Calculated properties

NiO (nickel oxide) (Fm-3m), (110) facet, 4.3 Å film by optB86b-vdW (remark: doubtful: it includes the strain energy of another functional's geometry) -> specific surface energy 1.08 J m⁻²